DFT results

F-43m CdSe(100) on P4/nmm LaCuOS(001)
functional: r2SCAN+rVV10 with HSE06 band edges
valence-band offset (CdSe minus LaCuOS): -0.69 eV
conduction-band offset (CdSe minus LaCuOS): -2.15 eV

I-42d ZnSnP2(110) on Fd-3m Ge(110)
functional: DFT-HSE06
remark: not checked against measurements
valence-band offset (ZnSnP₂ minus Ge): -0.85 eV
conduction-band offset (ZnSnP₂ minus Ge): 0.15 eV